[r2SCAN+rVV10] H-terminated Si(110) (one H per surface Si atom), etch step (*Si)SiF3 + HF(g) + H2O(g) → *SiH + H2O(g) + SiF4(g) (HF breaking the last Si-Si back bond, with H2O as the proton's relay; once the site has reacted with 2 HF), 1.25 nm² cell (remark: its k-points omit Γ, so the gap may be too wide): theoretical energy gap Eg of the thin slab with its surface states prior to the reaction = 2.06 eV
[HSE06-D3(BJ)//r2SCAN+rVV10] (101) face of α-cristobalite (SiO2) bearing 4.9 single silanols (≡Si–OH) per square nanometre, reaction O-H* + InCl3 → O-InCl2* + HCl (first ligand exchange), 1.63 nm² cell: theoretical initial band gap Eg of the thin slab with its surface states = 7.75 eV, vacuum-aligned highest occupied eigenvalue of the initial slab = -9.19 eV, slab LUMO energy relative to vacuum before the reaction step = -1.44 eV, theoretical transition-state bandgap of the thin slab with surface states included = 5.99 eV, theoretical electronic gap of the thin slab model with its surface states following the reaction and release of any volatile product = 6.09 eV, energy of the slab's highest occupied state with respect to vacuum after reaction and desorption of any gaseous byproduct = -8.80 eV